DFT results

CrN₃TiZr (space group Imm2, no. 44) (ε_biax = +2% in the (001) plane, all other strains zero) was studied in PBE, where its density of states within about 0.2 eV of the Fermi level equals 0.356 states/eV per atom, its spin polarisation near the Fermi level equals -19.64 %, its largest spin moment on one atom equals 2.241 μB, its energy relative to the unstrained cell equals 13.88 meV/atom and its mean in-plane stress, positive in tension equals 10.53 GPa.